[r2SCAN] near-interfacial V_O defect with one F atom added, a-Al2O3 on a-InGaZnO4, depth in a-InGaZnO4 = 1.6 Å, relative to interface 2 (remark: one site in one model; shallow levels aren't counted): stable charge across the gap of amorphous InGaZnO4 = 1 e
[HSE06] near-interfacial V_O defect with one F atom added, a-SiO2 on a-InGaZnO4, depth in a-InGaZnO4 = 6.4 Å, relative to interface 1 (remark: one site in one model; shallow levels aren't counted): stable charge across the gap of amorphous InGaZnO4 = 1 e
[HSE06] tin substituting for gallium near the interface of amorphous HfO2 on amorphous InGaZnO4, depth in a-InGaZnO4 = 6.2 Å, relative to interface 1 (remark: one site in one model; shallow levels aren't counted): stable charge across the gap of amorphous InGaZnO4 = 1 e